Computed values

## melt-quenched amorphous 33.3B2O3–66.7SiO2 (mol%)
r²SCAN+rVV10 results
remark: a learned potential made the glass
mass density ρm: 2.016 g/cc
Young's modulus of elasticity: 35.5 GPa
⟨CN_cation⟩: 3.50
mean bond length: 1.511 angstrom
formation energy: -2.74 eV/atom

## melt-quenched amorphous 28.2Bi2O3–46.2PbO–25.6BaO (mol%)
r²SCAN with HSE06's shift results
remark: a learned potential made the glass
calculated Tauc gap: 2.96 eV
n (λ = 633 nm): 2.192

## amorphous Si50B22Zn18Al10 oxide
DFT-r2SCAN results
remark: a learned potential made the glass
static relative permittivity εr: 4.78

## melt-quenched amorphous Si0.67B0.19Al0.08Ca0.06O0.637N0.779
r²SCAN+rVV10 results
remark: a learned potential made the glass
mass density ρm: 2.710 g/cc
Young's modulus of elasticity: 151 GPa
⟨CN_cation⟩: 3.96
mean bond length: 1.750 angstrom
formation energy: -1.85 eV/atom

## melt-quenched amorphous As41S36Se23
r²SCAN with HSE06's shift results
remark: a learned potential made the glass
n (λ = 1550 nm): 2.635

## melt-quenched amorphous 65SiO2–25La2O3–10ZrO2 (mol%)
DFT-r2SCAN results
remark: a learned potential made the glass
static relative permittivity εr: 13.6

## amorphous Hf68Sc22Al10 oxide
r²SCAN with HSE06's shift results
remark: a learned potential made the glass
calculated Tauc gap: 5.52 eV
n (λ = 633 nm): 2.057

## melt-quenched amorphous C80Si20 (mass density 2.924 g cm⁻³)
r²SCAN+rVV10 results
remark: a learned potential made the glass
Young's modulus of elasticity: 367 GPa
mean number of nearest neighbours: 3.63
mean bond length: 1.676 angstrom
formation energy: 0.575 eV/atom
pressure: 8.2 GPa

## melt-quenched amorphous 36.1In2O3–63.9SnO2 (mol%)
r²SCAN with HSE06's shift results
remark: a learned potential made the glass
n (λ = 633 nm): 2.110

## melt-quenched amorphous 71SiO2–29Al2O3 (mol%)
r²SCAN+rVV10 results
remark: a learned potential made the glass
mass density ρm: 2.572 g/cc
Young's modulus of elasticity: 87.5 GPa
⟨CN_cation⟩: 4.16
mean bond length: 1.701 angstrom
formation energy: -3.03 eV/atom

## melt-quenched amorphous 50Bi2O3–50La2O3 (mol%)
r²SCAN with HSE06's shift results
remark: a learned potential made the glass
calculated Tauc gap: 3.28 eV
n (λ = 633 nm): 2.202

## melt-quenched amorphous 51ZnO–29GeO2–20WO3 (mol%)
r²SCAN+rVV10 results
remark: a learned potential made the glass
mass density ρm: 5.560 g/cc
Young's modulus of elasticity: 68.2 GPa
⟨CN_cation⟩: 4.49
mean bond length: 1.895 angstrom
formation energy: -1.84 eV/atom